DFT results

r²SCAN gives 119Sn Mössbauer spectroscopy of hexagonal LaPdAuSn (#186) an isomer shift against CaSnO3 or SnO2 (Sn) of 1.78 mm/s, a quadrupole splitting (Sn) of -0.07 mm/s, a field gradient Vzz (Sn) of 0.87 ×10²¹ V/m² and a field gradient's asymmetry (Sn) of 0.00.
r²SCAN gives tetragonal Cu₆SnWS₈ (#115) a reflectance (450 nm) of 39 %, a reflectance (550 nm) of 36 %, a reflectance (633 nm) of 37 % and a reflectance (650 nm) of 38 %.
r²SCAN+rVV10 shifted to the HSE06 gap gives triclinic C₅H₇BrO₂Pd (#2) a refractive index at long wavelengths of 1.84, an electronic permittivity of 3.40, a refractive index at 589 nm of 1.90, a birefringence at long wavelengths of 0.233, a birefringence at 589 nm of 0.285 and a Abbe number of 20.
r²SCAN+rVV10 gives monoclinic Pb₃WO₆ (#14) a distance to the next valence band of 0.21 eV.